First-principles data

r²SCAN on r²SCAN+rVV10 geometries predicts that a surface P atom (bonded to 3 In, and to In of the adsorbate; 0.1 Å below the adsorbate-free surface's top heavy atom; one of 2 alike) beside the adsorbed product of the step InMe3 → InMe2* + Me* on clean InP(110) slab (adsorbed at an areal density of 0.68/nm²) (remark: the product may have lower forms) has a Q_Bader of P (ground state) of -0.96 e, a Bader atomic charge q(P) in the core-hole final state, hole charge counted of -0.95 e and a spread of initial-state P 2p3/2 binding-energy shifts over like sites (maximum minus minimum) of 0.18 eV.